DFT results

r2SCAN gives tetragonal SrZnPd2Ga (I-4m2, No. 119) a density of 7.204 g/cm³, a mean distance to the nearest neighbour of 2.697 Å, a lattice constant a of 4.322 Å, a lattice constant c of 10.75 Å and a mean distance from the Zn site to its 4 nearest neighbours of 2.535 Å.
PBEsol gives cubic PbZn3S4 (P-43m, No. 215) (remark: doubtful: the cell is unstable against strain in DFT) an elastic constant C11 of 79.12 GPa, an elastic constant C12 of 55.68 GPa and an elastic constant C44 of -2.14 GPa.
r2SCAN predicts that monoclinic In4HgSeTe2 (P2/m, No. 10) (at 4 gigapascals) has a longest distance from Se to its first shell of neighbours of 2.905 Å and a change in volume of -7.627 %.
r2SCAN predicts that monoclinic HfZr2VN4 (P2/m, No. 10) has a formation energy of -1.76 eV/atom.
r2SCAN gives cubic titanium orthosilicate (F-43m, No. 216) a mean electron effective mass of 3.84 m_e.
r2SCAN gives Mn4Fe2GeSi (P-4m2) (at 4 GPa) (remark: doubtful) a lattice constant a of 4.015 Å, a lattice constant c of 5.695 Å, a density of 7.815 g/cm³, a mean distance to the nearest neighbour of 2.453 Å, a shortest distance from Fe to its first shell of neighbours of 2.447 Å and a longest distance from Fe to its first shell of neighbours of 2.901 Å.
r2SCAN gives YPdP (P63/mmc) a volume of 18.8 Å³/atom.
r2SCAN gives cubic SrCaAg2 (Fm-3m, No. 225) (remark: without LO-TO splitting) a highest zone-center phonon frequency of 161 cm-1.